crystal	symmetry	theory	formation energy [eV per atom]
GeZnO2	P3m1	SevenNet-0 (machine-learned potential)	-1.1